Calculated properties

detailed balance with unit sticking on r²SCAN+rVV10//rev-vdW-DF2 predicts that AlH2(iPr-amd) adsorbed on Al-terminated Ni2Al3(10-11) (iPr-amd: N,N'-diisopropylacetamidinate) (remark: the same calculation in rev-vdW-DF2 missed its lab check on binding energies) has a log10 of the rate constant for desorption in s⁻¹ at 200 °C of -3.3, a log10 of the rate constant for desorption in s⁻¹ at 300 °C of 0.9 and a log10 of the rate constant for desorption in s⁻¹ at 400 °C of 3.8.